We ran HSE06 on a Cu_Y center in cubic Y₂O₃ (Ia3̄, cubic) (charge -1, spin 1/2, on the Y site with 6 O at a mean 2.28 Å, about C1 symmetry, nucleus: Cu with 4 O at 1.96 to 2.13 Å, part of the defect and with the most spin) (remark: transition-metal guests' couplings missed their lab check; much of the isotropic part may be the PAW potential's error; the orbital term is left out, and may be large) and found that its isotropic ⁶³Cu hyperfine coupling a is -317 MHz.